DFT results

r2SCAN+SOC predicts that neutral La_Ag (4-fold site) in La₂Ag₃Zn₄In in P4̄m2, #115 (30-atom supercell) has a density of states within about 0.4 eV of the Fermi energy of 0.632 states/eV per atom.

optB88-vdW predicts that Zr₂BiO₂ in I4/mmm, #139 has a density of states within about 0.4 eV of the Fermi energy of 0.337 states/eV per atom.

r2SCAN+rVV10 gives a two-dimensional (2D) nanosheet of MnC₂O₆ in R3̄, #148 (1 layer thick) a net spin moment of 0.3 μB/atom.

r2SCAN+rVV10 predicts that Y_Sc (5-fold site) in Sc₂Zn₂O₅ in R3m, #160 (1 of 8 replaced) (remark: doubtful: it includes the strain energy of another functional's geometry) has an energy of substitution of 1.2 eV.

HSE06 gives the Fe₂Co₃Ga(101̄0) surface in P3̄m1, #164 (t_film = 6.9 Å) a calculated energy band gap of 0.0 eV.

LDA gives neutral Cᵢ in ZrNb₄CrC₆ in P2/m, #10 (supercell size: 24 atoms, reference: pure elements) (remark: not the ground state; doubtful: it includes the strain energy of another functional's geometry) an E_form of 1.8 eV.

r2SCAN gives NbFeIrAl in F-43m a net spin moment of 0.2 μB/atom.

optB88-vdW gives neutral Sr_Sn (site 3 of 3) in SrNb₆Sn₆ in P6/mmm, #191 (26-atom supercell) a density of states within about 0.4 eV of the Fermi energy of 0.607 states/eV per atom.

r2SCAN gives Cd4OSe3 in Pmn21 a harmonic mean of the directional hole effective masses of 0.246 mₑ.

LDA predicts that the Rb₂LiCrI₆(101̄0) surface in P3̄m1, #164 (t_film = 6.8 Å) has an electron affinity of 4.1 eV.

PBEsol gives the (100) surface of TiPtAu in P4/nmm (10.1 Å film) a density of states within about 0.2 eV of the Fermi energy of 0.783 states/eV per atom.

PBEsol gives the MnPd₈(100) surface in I4/mmm, #139 (t_film = 8.2 Å) an E_surf of 2.0 J m-2.

r2SCAN+SOC predicts that the HfNb₂Si₂(100) surface in P4/mbm, #127 (t_film = 3.4 Å) has a density of states within about 0.2 eV of the Fermi energy of 1.422 states/eV per atom.

PBEsol gives neutral Zr_In in ZrIn₂Al in I4/mmm, #139 (36-atom supercell) a density of states within about 0.4 eV of the Fermi energy of 0.399 states/eV per atom.

PBEsol gives the CoAl₅(112̄0) surface in P3̄m1, #164 (t_film = 8.4 Å) (remark: doubtful) a density of states within about 0.2 eV of the Fermi energy of 0.576 states/eV per atom.

vdW-DF-cx predicts that Sb substituting for Ta (13-fold site) in Ta2Se in P4/nmm (25% Sb) (remark: doubtful: the average over energy may be far from the value at the Fermi level itself, and can even change the other way) has a density of states within about 0.4 eV of the Fermi energy of 0.543 states/eV per atom.

r2SCAN+rVV10 gives the Ba₄PBiO(100) surface in I4mm, #107 (t_film = 10.2 Å) a VBM depth below vacuum of 2.1 eV.

LDA gives Cd_In in HfPdAgIn in F4̄3m, #216 (1 of 8 replaced) (remark: doubtful: it includes the strain energy of another functional's geometry) an energy of substitution of 0.3 eV.

r2SCAN predicts that SnSi₅Ge₈ in Cm, #8 has a mean atomic volume of 22 Å3/atom.

r2SCAN predicts that Fe_Mn in Sr₂MnS₂F₂ in P4̄m2, #115 (1 of 4 replaced) has a net μ_spin per cell of 1 Bohr magnetons and a maximum site-projected spin moment of 4.243 Bohr magnetons.

r2SCAN gives neutral antisite vanadium on the Au sublattice (site 2 of 5) in VPd₃Au₁₂ in P4/mmm, #123 (32-atom supercell) (remark: doubtful: the average over energy may be far from the value at the Fermi level itself, and can even change the other way) a density of states within about 0.4 eV of the Fermi energy of 0.476 states/eV per atom.

PBEsol predicts that Zn_Nb in rhombohedral perovskite KNbO₃ (1 of 7 replaced) has a net μ_spin per cell of 1 Bohr magnetons and a maximum site-projected spin moment of 0.060 Bohr magnetons.

PBEsol predicts that neutral Zr_Al in Zr₅AlSn₂ in C2/c, #15 (32-atom supercell) has a density of states within about 0.4 eV of the Fermi energy of 1.012 states/eV per atom.

r2SCAN+rVV10 predicts that the MgNi₂Ga(110) surface in P4/mmm, #123 (t_film = 6.2 Å) (remark: doubtful) has a density of states within about 0.2 eV of the Fermi energy of 0.682 states/eV per atom.

BEEF-vdW gives the Ti₂Ru(010) surface in Cmcm, #63 (t_film = 19.8 Å) a work function Φ of 4.5 eV.

r2SCAN gives the (100) surface of SrPdP in I41md (10.5 Å film) a density of states within about 0.2 eV of the Fermi energy of 0.520 states/eV per atom.

vdW-DF3-opt1 gives Sc₂ZrNiCu₂Ga₃ in Amm2, #38 a density of states within about 0.4 eV of the Fermi energy of 0.527 states/eV per atom.

r2SCAN gives the MgV₅Ru₆(001) surface in Immm, #71 (t_film = 6.3 Å) a density of states within about 0.2 eV of the Fermi energy of 1.042 states/eV per atom.

r2SCAN+rVV10 predicts that Te_As in Ga₄NPAs₂ in Amm2, #38 (1 of 8 replaced) has an energy of substitution of 0.4 eV.

HSE06 predicts that the Pd₅Zn(101̄0) surface in P6̄2m, #189 (t_film = 8.2 Å) has a density of states within about 0.2 eV of the Fermi energy of 0.928 states/eV per atom.

SevenNet-l3i5 (machine-learned potential) gives Ti₆N₂O in P3̄1m, #162 an E_f of -1.4 eV atom⁻¹.

LDA gives Mn₂SiGe₃ in Amm2, #38 (remark: not the ground state) a net spin moment of 0.3 μB/atom.